First-principles data

orthorhombic Ce2TaC2 (space group Immm, No. 71) | DFT (r2SCAN) | average volume per atom 17 A^3/atom
rhombohedral CuBe3AlO5 (space group R-3m, No. 166), (11-20) surface | DFT (r2SCAN) | surface formation energy 1.5 J/m^2
monoclinic MgRhCuCdSb2 (space group Cc, No. 9), (010) surface | RPBE | DFT (RPBE) adsorption energy for H* -0.21 eV
tetragonal Mg5Bi2Te2 (space group P4_2/nmc, No. 137) | r²SCAN+rVV10 | net magnetization 0.0 Bohr magnetons per atom